## (101) face of alpha-cristobalite SiO2 carrying 4.9 hydroxyls per square nanometre as single silanols, surface O atom (bonded to H and Si, and to Hf of the adsorbate; level with the adsorbate-free surface's top heavy atom) beside the adsorbed product of the step O-HfCl3* + tBuOH → O-HfCl2(OtBu)* + HCl (earlier: HfCl4 binds at O-H and loses Cl as HCl), θ = 0.61 nm⁻²
r2SCAN ΔSCF on r2SCAN+rVV10 geometries results
remark: its lab check passed, but had no case like this; the product may have lower forms
O 1s XPS binding energy referred to the vacuum level of the surface before adsorption and calibrated to a single measured peak: 539.34 eV
O 1s BE shift from the substrate signal: 1.37 eV
initial-state term of ΔEB(O 1s) relative to the substrate line: 1.28 eV
final-state component of the O 1s CLS (referenced to the substrate line): 0.09 eV